formula & symmetry & case & functional & remark & result \\
\hline
threefold-coordinated Si atom with one dangling bond and three Si neighbours, near the interface between SiO2 and Si(001) (model no. 3) & - & 0.8 Å into the Si from interface 2, total charge -1, reaction: Si-H + H in a bond of the channel → bare Si + H2 & DFT-r2SCAN & one path at one site in one model; the bonds that change differ from those named; the same calculation in HSE06 missed its lab check & energy of the transition state relative to the neutral dangling bond alone, H2 in the gas and an electron at the conduction edge of Si 1.01 eV \\
atomic H adsorbed on Al-terminated θ-CuAl2(001) precovered with 13.7 O per nm² & - & surface cell area 1.46 nm² & RPBE//rev-vdW-DF2 & the same calculation in rev-vdW-DF2 missed its lab check on clean surfaces; the surface itself rearranges; the layer rearranges into a lower form than its reference; the layer has a lower arrangement that the search missed; may include a further rebuilding of the surface & E_form (ref. H2(g)) -0.10 eV; change in E_ads with respect to the pristine surface (positive = less strongly bound) -0.07 eV \\
isolated neutral Ne–Sc diatomic system & - & spin-polarized (unrestricted), lowest state found & scalar-relativistic r2SCAN & - & ⟨S²⟩ value at R = 2.6 Å 1.23; ⟨S²⟩ value at R = 2.8 Å 1.23; ⟨S²⟩ value at R = 3 Å 1.22; ⟨S²⟩ value at R = 3.25 Å 1.22 \\
loss of one Br atom from adsorbed HfNBr2 to the Hf/N-terminated HfN(100) surface, leaving HfNBr* and Br* & - & - & rev-vdW-DF2 & this method puts whole depositions too far uphill; the program warned about an electronic state & ΔE_rxn (species adsorbed separately) 0.44 eV \\
the reaction cyclo[SiSiSi]* → SiSiSi* on Mo(321) & - & - & harmonic transition-state theory on optB88-vdW//rev-vdW-DF2 & the same calculation in rev-vdW-DF2 missed its lab check on barriers; an adsorbate's atoms are at most weakly bonded to each other; the saddle has no imaginary mode on a rigid slab & log₁₀ of the forward rate constant kf (s⁻¹) at 200 °C 11.7; log₁₀ of the forward rate constant kf (s⁻¹) at 300 °C 11.8; log₁₀ of the forward rate constant kf (s⁻¹) at 400 °C 11.9; log10(k_−1/s⁻¹), reverse step, T = 300 °C -0.7 \\
layer-doped antipolar Pbca ZrO2 (12.5% Ge on a cation basis, filling in turn neighboring cation planes whose normal is the polar phase's b axis) & - & Zr28Ge4O64 supercell, zero stress & DFT-r2SCAN & not checked against measurements & calculated energy gap (counting any defect levels) 4.03 eV \\
baddeleyite-type HfO2 & - & Ba replacing Hf, spin magnetic moments of 1 and 0 μB in charge states -1 and -2, respectively & r2SCAN + one-dimensional multiphonon theory with HSE06 coupling & one charge is never the lowest (negative U); the host also self-traps holes; from an extrapolated curve; other routes probably dominate; near or past the s-wave limit, so it only shows fast capture; depends on where the coupling is taken; such values missed their lab check badly, and real capture can be far faster & direct multiphonon hole capture cross-section at 300 K, charge state -2 2.2e-14 cm² \\
an isolated pair of neutral Li and Mn atoms & - & lowest electronic state found, spin-unrestricted & scalar-relativistic MP2 & unlike r2SCAN's & difference between the numbers of majority- and minority-spin electrons at 1.1 Å 4; difference between the numbers of majority- and minority-spin electrons at 2 Å 6; difference between the numbers of majority- and minority-spin electrons at 2.2 Å 6; difference between the numbers of majority- and minority-spin electrons at 2.4 Å 6 \\
gadolinium and gallium co-doped monoclinic Hf0.5Zr0.5O2 (P21/c) on 6.25% and 6.25% of cation sites respectively, with 3.12% of O sites vacant for charge compensation & - & σ = 0, single SQS configuration, Hf14Zr14Gd2Ga2O62 & HSE06 on r2SCAN+rVV10 geometries & not checked against measurements & relative energy (polar Pca2_1 phase = 0) -46.8 meV per formula unit \\
pristine Cu2O(111) & - & ordered monolayer of the carboxylic acid C5H10O2 (R-COOH → RCOO* + H*, R = butyl, H* on a surface anion) & optB88-vdW on rev-vdW-DF2 geometries & not checked against measurements; a non-stoichiometric surface may be more stable; a small difference, which magnifies errors; at one density or more, not every molecule is bonded to the surface; at one density or more, protons moved, so the layer isn't quite the equation's product; at one density or more, includes a rearrangement of the surface & differential reaction energy per molecule from 3.23 to 4.84 molecules/nm² (negative = favorable) -1.3 eV \\
2H-WSe2:P (P63/mmc, 6.25% Se-site substitution, [P] = 2.0×10²¹ cm⁻³) & - & bulk layered host at its undoped r2SCAN+rVV10 lattice constants, regularly spaced neutral dopants, without spin-orbit effects & LAK on r2SCAN+rVV10 geometries & not checked against measurements & energy of the conduction valley at 0.25 of the way from K to H relative to the band edge (undoped host) 0.263 eV; change on doping in the energy of the conduction valley at 0.25 of the way from K to H relative to the band edge -0.063 eV; depth of the valence valley at K below the valence band edge (undoped host) 0.223 eV; change on doping in the depth of the valence valley at K below the valence band edge 0.278 eV \\
clean Si(001)-2×1, with one Ge atom in the nearest like top site that isn't bonded to the site & - & reaction AsH3(g) → AsH2* + H* (dissociative adsorption) at the two atoms of one dimer (bare Si and bare Si), 2.36 nm² cell & r2SCAN+rVV10 & this method missed its lab check on barriers & Ea (relative to the adsorbed state) 0.58 eV; apparent activation energy (TS relative to the separated reactants) -0.41 eV; reverse reaction barrier 2.09 eV \\
surface reaction O2(ad) → 2 O(ad) on Ru(0001) with coadsorbed C2H5 (5.9 nm⁻²) & - & surface cell area 1.02 nm² & harmonic transition-state theory on RPBE//rev-vdW-DF2 & no saddle was found on the path & common logarithm of the rate constant of the back reaction in s⁻¹ per site, at 300 °C and unit coverages -20.9 \\
abstraction BCl3(g) + H(g) → BCl2(g) + HCl(g) & - & - & collision-limit rate theory on PBE0-D3(BJ)//ωB97X-D3(BJ) & no saddle was found, and the real rate may be far lower & log10 rate constant (upper bound, cm3 molecule-1 s-1, 100 °C, high-P limit) -16.0; log10 rate constant (upper bound, cm3 molecule-1 s-1, 200 °C, high-P limit) -14.0; log10 rate constant (upper bound, cm3 molecule-1 s-1, 300 °C, high-P limit) -12.7; log10 rate constant (upper bound, cm3 molecule-1 s-1, 400 °C, high-P limit) -11.8 \\
hexagonal GaN (P63mc) with Sn substituting for 6.25% of the Ga atoms (2.7×10²¹ cm⁻³) & - & neutral dopants in a periodic supercell, undoped r2SCAN lattice parameters, without SOC & DFT-r2SCAN & not checked against measurements & ΔE_VBM (doped minus undoped, host cores aligned) -0.075 eV; fraction of spectral weight preserved at the valence band edge 96 %; Sn contribution to the valence band maximum 0.7 %; energy shift of the bottom of the conduction band on doping, with the cores of the host atoms lined up -0.326 eV; conduction-band-edge spectral weight after doping 95 %; fraction of the conduction band edge state on tin 7.0 % \\
the transition state of the gas-phase reaction HfCp2Cl2 + cyclo[NHSiH2NHSiH2] → Hf(cyclo[NSiH2NHSiH2])CpCl2 + CpH & - & singlet path; second reactant: a molecular model of a silazane ring of two Si; surface modeled: silicon nitride & ωB97X-D3(BJ) & - & bond-forming H···C distance 1.32 Å; Mayer bond order of the developing hydrogen–carbon bond 0.58 \\
O-site N dopant in amorphous InGaZnO (In/Ga/Zn = 3/1/1) & - & where the host O had one 2.00 Å bond to Ga and three bonds to In of 2.19, 2.32 and 2.34 Å & DFT-r2SCAN & a learned potential made the glass; not checked against measurements, and a related check on crystals missed; a single hole may be bound too weakly; one site in one model & effective Hubbard correlation energy U of the defect 0.17 eV \\
am-SiO2 with a surface OH concentration of 4.1 per nm² & - & F atom (in F2Si; bonded to Si; one of 2 alike) of reacted SiF2 (inserted into a surface Si-O bond), coverage = 0.69/nm2 & HSE06 ΔSCF on r2SCAN+rVV10 geometries & its lab check passed, but had no case like this; one small patch, and a learned potential made the glass; the surface is metastable, as it has a lower form; other products may be lower & F 1s binding energy (referenced to the vacuum level of the adsorbate-free surface, calibrated to one measured line) 692.31 eV \\
[Cr(NH3)3(H2O)3]³⁺ in aqueous solution & - & octahedral, S = 3/2 & B3LYP-D4/C-PCM with no outer waters & - & O–H distance for the bond involving the most positive hydrogen atom 0.974 Å; zero-point energy (ZPE) 508.3 kJ mol⁻¹; coordination number of Cr 6 \\
an adatom of O on free-standing monolayer 1T-SnS2 & - & - & r2SCAN+rVV10 & the same atoms are lower as another defect; such values missed their lab check & ε(+2/0) − Ev -0.02 eV; Ec − ε(+2/0) 1.98 eV; Fermi-level position of the +2/0 charge-state transition, with the vacuum level as zero -7.14 eV \\
monoanion [MoO2F2(OH)(H2O)]⁻ in water solution & - & octahedral, spin multiplicity 1 & B3LYP-D4/C-PCM with 12 explicit outer waters & - & mean bond length ⟨Mo–F⟩ 2.027 Å; mean Mo–O(oxido) bond length 1.704 Å; d_avg(Mo–OH) 1.943 Å; mean Mo–O(H2O) bond length 2.414 Å; nHB donated to outer-shell waters 3; number of H-bonds accepted by the solute from the outer waters 6 \\
beta-N4Si3 & P63/m & O interstitial defect, uncharged & r2SCAN + T-matrix & not checked against measurements; this method makes the pure crystal's conductivity far too high & phonon frequency at the scattering resonance 5.4 THz \\
diamond cubic Si & Fd-3m & Se on Si's site, charge +2, no free-carrier scattering, 1e20 defects/cm³ & r2SCAN + T-matrix and Boltzmann transport & this method missed its lab check on dopants that give free carriers & lattice thermal conductivity at 300 K with defect scattering from the mass difference only 98.7 W/mK; lattice thermal conductivity at 300 K with defect scattering from force-constant changes only 132 W/mK \\
the gas-phase dissociation Zn(SMe) → Zn + SMe & - & - & CCSD(T)//ωB97X-D3(BJ) & not checked against measurements & BDE(0 K) 0.96 eV \\